Crystal, Space group, Case, Functional, Remark, Computed band gap at a rigid opening of 0.15 Å [eV], Computed band gap at a rigid opening of 0.3 Å [eV], Computed band gap at a rigid opening of 0.45 Å [eV], Computed band gap at a rigid opening of 0.6 Å [eV], Computed band gap at a rigid opening of 0.67 Å [eV], Computed band gap at a rigid opening of 0.8 Å [eV]
gallium arsenide, "F-43m, cubic", "cleavage along the (110) plane, cut between atomic planes 2.00 Å apart, with Ga and As outermost on both sides", DFT (r2SCAN), on a k-mesh that may miss the band edges, 0.83, 0.76, 0.69, 0.64, 0.61, 0.55